Task: estimate the r2SCAN ΔSCF on r2SCAN+rVV10 geometries result for a Hf atom (bonded to 4 I, and to 2 F of the surface) of intact adsorbed HfI4 on HfO2(-111) (monoclinic, fluorinated, F coverage 18.3 nm⁻²) (surface coverage 0.76 nm⁻²) (remark: not checked against measurements; the surface is metastable, as it has a lower form; at best metastable, as a reacted form is lower; a bond of the surface opens; less sure for a transition metal in a compound).
Answer: hafnium 4f7/2 core-electron binding energy shift (ΔCEBE) from Hf bonded to 4 I in gaseous HfI4 -0.29 eV, initial-state contribution to the Hf 4f7/2 core-level shift relative to Hf bonded to 4 I in gas-phase HfI4 0.45 eV and screening contribution to the Hf 4f7/2 binding energy shift with respect to Hf bound to 4 I atoms in gaseous HfI4 -0.74 eV